DFT results

crystal  symmetry  system  functional  remark  mean electron mass [m_e]
monoclinic HfTi3O8  Cm  (010) in-plane biaxial strain of -1.2%  GFN1-xTB (tight binding)  doubtful  3.06